Simulation summary

## amorphous Al2O3 on monolayer MoS2, O atom (bonded to 3 Al at 1.81 to 1.92 Å; 2.6 Å from the defect's centre; 3.2 Å into the amorphous Al2O3 from the interface) at an O dangling bond (backed by two Al) with F in place of the O (charge 0; 2.0 Å into the amorphous Al2O3 from the interface) in a stack
HSE06 on HSE06+D3(BJ) geometries results
remark: one small model of the interface
intrinsic-atomic-orbital (IAO) charge of O (ground state): -0.91 e

## Al₂O₃ layer on the (0001) surface of Al₀.₂₅Ga₀.₇₅N, O atom (bonded to 3 Al at 1.84 to 1.86 Å; 2.7 Å from the defect's centre; 5.0 Å into the amorphous Al2O3 from the interface at the Ga face (0001) of Al0.25Ga0.75N) at an O vacancy (charge +2; 3.6 Å into the amorphous Al2O3 from the interface at the Ga face (0001) of Al0.25Ga0.75N) in a stack
HSE06 results
remark: one small model of the interface; the glass has partly ordered; includes a wider rearrangement of the stack
intrinsic-atomic-orbital (IAO) charge of O (ground state): -0.88 e

## amorphous Al₂O₃/amorphous SiO₂ heterostructure, O atom (bonded to 1 Si at 1.60 Å and 1 Al at 1.74 Å with an angle of 134°; 2.5 Å from the defect's centre; 1.2 Å into the amorphous SiO2 from the interface) at an O vacancy with added H (charge +1; 1.1 Å into the amorphous Al2O3 from the interface) in a stack
HSE06 results
remark: one small model of the interface
intrinsic-atomic-orbital (IAO) charge of O (ground state): -0.95 e

## a-SiO₂ on a-InGaZnO₄ (model 2), O atom (bonded to 1 H at 0.98 Å, 1 In at 2.06 Å and 1 Ga at 2.12 Å; bonded to the added H; 1.6 Å into the amorphous InGaZnO4 from the interface) at a Ga vacancy with added H (charge +2; spin moment 2 μB; 2.2 Å into the amorphous InGaZnO4 from the interface) in a stack
HSE06 results
remark: one small model of the interface; includes a wider rearrangement of the stack; atoms move off their sites
intrinsic-atomic-orbital (IAO) charge of O (ground state): -0.79 e